Calculated properties

Al2B2BaO7 (R32, rhombohedral)
functional: r2SCAN+rVV10
formation energy: -3.1 eV/atom

Ba2CoCu2N2 (barium cobalt copper nitride) (Cmce, orthorhombic)
functional: DFT (PBEsol)
formation energy: -0.3 eV/atom

Sc3WN5 (scandium tungsten nitride) (I-4m2, tetragonal)
functional: r2SCAN meta-GGA
formation energy: -1.4 eV/atom

Li2WTcO6 (lithium tungsten technetium oxide) (R3, rhombohedral)
functional: r2SCAN+U
formation energy: -2.2 eV/atom

NaTl2CuSiTe4 (Ima2)
functional: r2SCAN+rVV10
formation energy: -0.3 eV/atom

O5PV (Pmmn, orthorhombic)
functional: r2SCAN meta-GGA
formation energy: -2.2 eV/atom
measured: O5PV (phase not stated): formation enthalpy -1658.5 kJ/mol (298 K)

LaZnO2 (lanthanum zinc oxide) (P-1, triclinic)
functional: r2SCAN meta-GGA
formation energy: -2.6 eV/atom

Mg3Ga2O4 (magnesium gallium oxide) (Pm, monoclinic)
functional: r2SCAN meta-GGA
formation energy: -2.3 eV/atom

Tl2MoO6 (thallium molybdenum oxide) (C2/c, monoclinic)
functional: r2SCAN meta-GGA
formation energy: -1.3 eV/atom

CrTe (chromium telluride) (Fm-3m, cubic)
functional: r2SCAN meta-GGA
formation energy: -0.4 eV/atom

Hf5Ni7Cu5Al3 intermetallic (R3m, rhombohedral)
functional: DFT (PBEsol)
formation energy: -0.4 eV/atom

In2NbO5 (indium niobium oxide) (Cc, monoclinic)
functional: r2SCAN meta-GGA
formation energy: -2.2 eV/atom

RhHfO4 (rhodium hafnium oxide) (P21/m, monoclinic)
functional: r2SCAN meta-GGA
formation energy: -2.2 eV/atom

Mo20P13 (P-6), no spin
functional: r2SCAN+rVV10
formation energy: -0.5 eV/atom

NaMn2NS (P4mm)
functional: r2SCAN meta-GGA
formation energy: -0.8 eV/atom

Be15Al4O21 (beryllium aluminum oxide) (P31m, trigonal)
functional: HSE06 hybrid DFT
formation energy: -2.8 eV/atom

B4Fe4O16Pb3Sr (Pm, monoclinic)
functional: r2SCAN+U+rVV10
formation energy: -2.1 eV/atom

Ti2Mo2C3 (titanium molybdenum carbide) (C2/m, monoclinic)
functional: r2SCAN meta-GGA
formation energy: -0.6 eV/atom

CsAu intermetallic (P-43n, cubic)
functional: r2SCAN meta-GGA
formation energy: -0.4 eV/atom

FeCoIr2 intermetallic (I-4m2, tetragonal)
functional: r2SCAN meta-GGA
formation energy: 0.0 eV/atom

barite-type ClCsO4
functional: r2SCAN meta-GGA
formation energy: -0.8 eV/atom
measured: formation enthalpy -443.1 kJ/mol, or -0.7654 eV/atom (298 K)

Sr3La2As4 (C2/m)
functional: r2SCAN meta-GGA
formation energy: -1.5 eV/atom

Nb4Cr3Cu3 (P-3m1)
functional: r2SCAN meta-GGA
formation energy: 0.1 eV/atom

Li8Mn3O15Si4 (Cm, monoclinic)
functional: HSE06 hybrid DFT
formation energy: -2.5 eV/atom